DFT results

Compound  Space group  System  Theory  Remark  Result  lab value
BaInTeO6  P312, no. 149  (11-20) facet, 5.5 Å thick layer  HISS  doubtful: it includes the strain energy of another functional's geometry  E_surf 0.89 J/m²  -
MgV2O4  I41/amd, no. 141  substitutional hafnium impurity at the vanadium site, 1 of 8 replaced  GGA-PBEsol  -  density of states within about 0.4 eV of the Fermi energy 0.537 states/eV per atom; electron spin polarization in an energy window around EF -0.43 %; total spin moment per cell 1.524 Bohr magnetons; largest local spin magnetic moment μ_spin 1.692 Bohr magnetons  -
InGaZnO4  R3m, no. 160  substitutional niobium impurity at the gallium site, 1 of 4 replaced  GAM  doubtful  total spin moment per cell 0.306 Bohr magnetons; largest local spin magnetic moment μ_spin 0.266 Bohr magnetons  -
Ta4Rh  -  (110)-cut slab, ~10 Å thick ({310} of the parent cubic lattice), outermost Ta replaced by Nb  HSE06  -  calculated band gap Eg 0.00 eV  -
GaSb  R-3m, no. 166  (11-20) facet, 8.7 Å thick layer  r²SCAN  -  E_vac − E_CBM 4.15 eV  GaSb (F-43m): electron affinity = 4.06 eV (approximate value)
SbSeCl  R-3m, no. 166  2D sheet, 2-layer stack  LDA  -  E_vac − E_CBM 4.92 eV  -
La3AlO  Pm-3m  -  r²SCAN  -  ν (Hill average) 0.253; polycrystalline longitudinal elastic wave velocity vl 4.600 km s⁻¹; transverse elastic wave velocity in the polycrystal 2.645 km s⁻¹; θD^el 297.1 K  -
2H-SnS2  -  substitutional copper impurity at the tin site, 1 of 9 replaced  r2SCAN+rVV10  -  lattice parameter along the a axis 3.634 Å; length of lattice vector c 5.885 Å; doped-site bond distance d_avg, averaged over the 6 nearest neighbours 2.418 Å; ΔV_atom/V_atom -2.761 %  -